{"compound": "α-cristobalite SiO2(101) with 4.9 single silanols per nm²", "system": "band of the O-H stretch of weakly hydrogen-bonded OH bonded to Si (one mode per cell) at the reacting site after the step O-HfCl3* + H2Se → O-HfCl2(SeH)* + HCl (earlier: HfCl4 binds at O-H and loses Cl as HCl), 1.6 nm² cell", "method": "HSE06-D3(BJ)", "remark": "not checked against measurements; the product may have lower forms", "infrared intensity (per cell, field normal to the surface) [km/mol]": 230}